| compound | symmetry | functional | shear modulus G [GPa] | E [GPa] | Poisson's ratio | density ρ [g/cm³] | B [GPa] | universal anisotropy index (5G_V/G$_R$ + K$_V$/K$_R$ − 6) |
|---|---|---|---|---|---|---|---|---|
| ZnGe(PO4)2 | C2/m | r2SCAN | 66.2 | 159 | 0.20 | 4.23 | 62.1 | 2.1 |
| Pt$_6$FeV | P4/mmm, no. 123 | r2SCAN | 105 | 276 | 0.32 | 18 | 253 | 0.31 |
| Sn$_2$Pd$_3$Ni$_3$ | Pmmm, no. 47 | r2SCAN | 68.4 | 181 | 0.33 | 10.6 | 174 | 0.40 |
| AgIr$_3$La$_2$As$_4$ | P-4m2, no. 115 | r2SCAN | 49.1 | 132 | 0.34 | 10.8 | 140 | 0.11 |
| Mn$_2$Sr$_2$RaSi$_4$O$_{14}$ | C2, no. 5 | r2SCAN+U | 43.6 | 115 | 0.32 | 4.71 | 104 | 2.1 |
| CaCo(CO3)2 | R-3 | r2SCAN+U | 42.1 | 111 | 0.32 | 3.39 | 99.5 | 1.6 |
| Ba4Y2Cu6O13 | Fmmm | r2SCAN | 51.8 | 134 | 0.29 | 6.21 | 101 | 1.0 |
| ScIr5 | Cmmm | r2SCAN | 169 | 424 | 0.26 | 18.8 | 292 | 0.20 |
| GaCo$_2$Tm$_6$ | Immm, no. 71 | r2SCAN | 34.5 | 87.4 | 0.27 | 9.79 | 62.8 | 0.04 |
| AgNiSc$_2$C | P4/mmm, no. 123 | r2SCAN | 63.7 | 164 | 0.28 | 5.77 | 125 | 0.59 |
| Pt$_2$IrRh$_2$Ni$_2$ | C2/m, no. 12 | r2SCAN | 107 | 281 | 0.31 | 15.8 | 244 | 0.58 |
| SrSc2Mg9 | R-3m | r2SCAN | 26.9 | 65.7 | 0.22 | 2.16 | 38.9 | 0.06 |
| Sr2P7I | P213 | r2SCAN+rVV10 | 12.1 | 32.5 | 0.34 | 3.50 | 34.2 | 2.8 |
| Ga$_2$Ag$_2$SeS$_3$ | C2, no. 5 | r2SCAN | 18.9 | 51.7 | 0.37 | 4.94 | 64.5 | 0.75 |
| Pt$_9$Fe$_2$Nb | P4/mmm, no. 123 | r2SCAN | 101 | 268 | 0.32 | 18.1 | 253 | 0.35 |
| RbVO$_8$P$_2$ | P2$_1$/c, no. 14 | r2SCAN | 17.7 | 43.6 | 0.24 | 3.06 | 20.8 | 5.0 |